| Compound | Case | Theory | Remark | Result |
|---|---|---|---|---|
| isolated neutral Zr–Ru atom pair | lowest-energy spin-unrestricted solution found | scalar-relativistic MP2 | less sure, as one determinant describes the pair poorly; unlike r2SCAN's | number of unpaired electrons (nα − nβ) at r = 0.45 Å 0.00 |
| aqueous cleavage of the Si-O bond of SiF3-OSi(CH3)3 (a cluster model of a silylated oxide or low-k film) by H3PO4 | associative attack at 1 molar etchant, with 3 more water molecules included explicitly | ωB97M-V/SMD//B3LYP-D4 | this method missed its lab check | gas-phase electronic contribution to the activation free energy at 25 °C -77.9 kJ mol⁻¹; continuum solvation contribution to the Gibbs energy of activation at 25 °C 61.6 kJ mol⁻¹; ZPE part of the Gibbs barrier (25 °C) 7.9 kJ mol⁻¹; thermal enthalpy contribution to the Gibbs free energy of activation at 25 °C -4.5 kJ mol⁻¹; entropy term (-TΔS) of the free energy barrier at 25 °C 68.9 kJ mol⁻¹ |